Calculations on Ni2ZnGa2Sb (P-3m1, #164) with PBE yield a formation energy per atom of -0.25 eV/atom.

Calculations on CaPt(OH)6 (R3, #146) with r²SCAN+rVV10 yield a calculated band gap Eg of 3.46 eV.

Calculations on NbNiAl (Cmcm, #63) with r²SCAN+rVV10 yield a calculated density of 7.09 g/cm^3, a decomposition energy (negative if stable) of -10 meV per atom, a cohesive energy of 5.63 eV/atom and a density of states at the Fermi level of 0.67 per eV per atom.

With r²SCAN, we obtain for Ba3ZnON2 (P4/mmm, #123) an atomic volume of 22.1 Å^3/atom.

With PBE, we obtain for dipotassium hexafluorostannate (P42/mnm, #136) an atomic volume of 20.1 Å^3/atom.

Calculations on Ca2Ir2PdSi (C2/m) with r²SCAN yield a formation energy per atom of -0.74 eV/atom.

Calculations on Ba2NBr (R-3m, #166) with r²SCAN+rVV10 yield an atomic volume of 28.8 Å^3/atom.

With r²SCAN+U, we obtain for CaYV2O6 (P21, #4) a calculated density of 4.93 g/cm^3 and a decomposition energy (negative if stable) of -7 meV per atom.

Calculations on MnOF (P41212, #92) with r²SCAN+rVV10 yield a net magnetic moment μ of 0.00 Bohr magnetons per atom.

With PBE, we obtain for RbY2F7 (Fd-3m, #227) a net magnetic moment μ of 0.00 Bohr magnetons per atom.

With r²SCAN, we obtain for CsTaTe3 (Ima2, #46) a net magnetic moment μ of 0.00 Bohr magnetons per atom.

With r²SCAN+rVV10, we obtain for Hg3MnS2F6 (P-3m1, #164) a calculated band gap Eg of 3.02 eV.